Computed values

At the r2SCAN level, Ir (fcc) sigma-9 (114)[1-10] symmetric tilt boundary containing P (substituted for the most compressed Ir atom, one solute atom per 1.25 nm² of grain boundary) (remark: this method missed its lab check) shows a segregation energy from a substitutional site in bulk Ir (negative if bound) of -0.69 eV.